DFT results

the gas-phase silylation MoOCl3 + Si2H6 → MoO(SiH3)Cl2 + SiH3Cl
functional: CCSD(T)//ωB97X-D3(BJ)
remark: not checked against measurements; its basis overbinds saddles with such heavy atoms, so the barrier is probably too low
enthalpy of activation at 298 K (doublet pathway, from separated reactants): 87.5 kJ mol⁻¹

e + In(SH)3 → SH + In(SH)2+ + 2e (dissociative ionization, gas phase)
functional: PBE0-D3(BJ)//ωB97X-D3(BJ)
remark: not checked against measurements
0 K thermochemical limit for the reaction: 10.18 eV

OH-terminated m-HfO2(-111) (terminal OH: 2.3 nm⁻², bridging OH: 2.3 nm⁻²), Hf atom (in C8H20HfN2; bonded to 2 N, and to 4 O of the surface) of the adsorbed product of the step O-H* + O-Hf(NEt2)3* → (O)2Hf(NEt2)2* + HNEt2 (earlier: Hf(NEt2)4 binds at O-H and loses NEt2 as HNEt2), coverage 0.76 × 10¹⁴ cm⁻²
functional: HSE06 ΔSCF on r2SCAN+rVV10 geometries
remark: not checked against measurements; the product may have lower forms; less sure for a transition metal in a compound
core-level Hf 4f7/2 binding-energy shift (relative to Hf bonded to 4 N in gaseous Hf(NEt2)4): 0.26 eV

pristine MgO(100), Si atom (bonded to 4 Cl, and to O of the surface) of intact adsorbed SiCl4, coverage 0.71 × 10¹⁴ cm⁻²
functional: r2SCAN+rVV10
remark: a bond of the surface opens
Si–Cl bond length: 2.18 angstrom
length of the Si-O bond to the substrate: 1.65 angstrom
height z (z = 0 at the top heavy atom of the adsorbate-free surface): 2.2 angstrom

GeF(OH)2⁻ formation through loss of neutral OH in DEA to gaseous GeF(OH)3
functional: r2SCAN-D4//ωB97X-D3(BJ)
remark: not checked against measurements
0 K thermochemical limit for the reaction: 1.50 eV

amorphous indium gallium oxide with an atomic In:Ga ratio of 1:5, Ga atom (with a share of the trapped electrons; neighbours O at 1.87, 1.95 and 2.02 Å; nearest metal Ga at 2.56 Å; 1.48 Å from the defect) at an O vacancy (charge 0; the missing O was bonded to 3 Ga; nearest metals Ga at 1.5 Å, Ga at 1.6 Å, Ga at 2.3 Å, In at 3.1 Å and Ga at 3.4 Å)
functional: HSE06 on r2SCAN geometries
remark: such values missed their lab check; a learned potential made the glass; the sign means little, as η is near 1
⁷¹Ga C_Q: 22.7 MHz
electric field gradient asymmetry parameter: 0.89

(111) surface of iridium with 25% of its fcc hollows occupied by oxygen in a 2×2 superstructure, surface Ir atom (bonded to 9 Ir, and to O of the adsorbate; 1.2 Å below the adsorbate-free surface's top heavy atom; Ir-Ir 2.66 to 2.75 Å, Ir-adsorbate O 2.05 Å) beside reacted acetic acid (split into C2H3O (on Ir and O) and OH (on Ir)), coverage 0.98 × 10¹⁴ cm⁻²
functional: r2SCAN ΔSCF on r2SCAN+rVV10 geometries
remark: other products may be lower
Ir 4f7/2 core-electron binding energy (CEBE) from EF on a scale anchored to one measured line: 60.63 eV
ΔBE(Ir 4f7/2) vs. the substrate peak: -0.18 eV
initial-state component of the Ir 4f7/2 binding energy shift with respect to the substrate line: -0.24 eV
final-state (screening) contribution to the Ir 4f7/2 binding energy shift from the substrate line: 0.06 eV

bare Cu(111) surface relative to amorphous Al2O3 with 7.2 OH nm⁻², initial uptake of HfCl4 after the inhibitor acetic acid (100 Pa; a layer with a one-molecule gap in each cell wherever it stays), gas-phase precursor at a pressure of 10 Pa
functional: transition-state theory on optB88-vdW//r2SCAN+rVV10 (no better than guessing on published processes)
remark: r2SCAN+rVV10 missed its lab check on sticking probabilities; first steps on ideal surfaces, not a film's selectivity; one patch of a glass that a learned potential made; the limits are for a further step that takes 1 s or no time; the slab has a lower form; this approach missed its lab check on selectivity; uptake on Al2O3 is rough; uptake on Cu(111) is rough
lower bound on log10 of the ratio of uptake rates, Cu(111) to Al2O3, at 250 °C: 0.0
lower bound on log10 of the ratio of uptake rates, Cu(111) to Al2O3, at 350 °C: 2.7
upper bound on log10 of the uptake-rate ratio, Cu(111) to Al2O3, at 250 °C: 6.4
upper bound on log10 of the uptake-rate ratio, Cu(111) to Al2O3, at 350 °C: 6.1

zincblende indium phosphide, sodium-for-indium substitution, charge state -2
functional: r2SCAN
off-center displacement of Na: 0.00 angstrom

gaseous Ru(allyl)2, name: bis(allyl)ruthenium
functional: B2GP-PLYP-D3(BJ)//ωB97X-D3(BJ)
remark: not checked against measurements
negative-ion vertical detachment energy: 1.50 eV

copper (Cu) in Fm-3m, decohesion at a (110) layer of tin atoms substituting for copper, 1 Sn per 4 primitive in-plane unit cells (planar density 2.77 × 10¹⁴ cm⁻²), electrically neutral cell, fracture plane between layers initially 1.26 Å apart
functional: r2SCAN
unrelaxed cleavage energy at full separation: 3.166 J/m^2

silicon (100) surface, 2×1 dimer reconstruction, with one hydrogen atom on each dimer atom, reaction Si-H* + MoO2Cl2 → Si-Cl* + MoHO2Cl, 1.18 nm² periodic slab model
functional: HSE06-D3(BJ)//r2SCAN+rVV10
remark: not checked against measurements
reaction energy from the separated reactants to the adsorbed products: -0.20 eV
ΔE_rxn (separated reactants → separated products): 0.41 eV
desorption energy E_des of the gas-phase product: 0.61 eV

WOBr* → WO* + Br* on W(110)
functional: r2SCAN+rVV10//rev-vdW-DF2
remark: this method puts whole depositions too far uphill
reaction energy with each species adsorbed separately: 0.47 eV

homogeneous gas reaction RuOF4 + H → RuOF3 + HF (abstraction by H)
functional: PBE0-D3(BJ) on a saddle from the learned potential OrbMol-v2
remark: not checked against measurements; DFT didn't confirm this saddle
relative electronic energy of the doublet TS (separated reactants = 0): 26.6 kJ mol⁻¹

IGZO (InGaZnO4) in P2/m, iron-for-gallium substitution, Ga and Zn ordered in rows, charge +1, spin 2, about Cs symmetry, nucleus: Ga with 5 O at 1.87 to 2.15 Å, 3.32 Å from the atom with the most spin, mean of 2 alike
functional: r2SCAN on HSE06 geometries
remark: the isotropic part lacks core polarization; in a test radical the isotropic part was over 25% off the all-electron value
gallium-69 contact hyperfine constant: 9.40 MHz
⁶⁹Ga anisotropic hyperfine parameter b (A∥ = a + 2b): 0.95 MHz

the gas-phase reaction Zr(N(CH3)2)3Cp → Zr(CH3NCH2)(N(CH3)2)Cp + HN(CH3)2
functional: r2SCAN-D4//PBE0-D3(BJ)
remark: the same calculation in ωB97M-V missed its lab check on main-group barriers; the saddle lies below the separated products
enthalpy barrier at 298 K for one step: 116.7 kJ mol⁻¹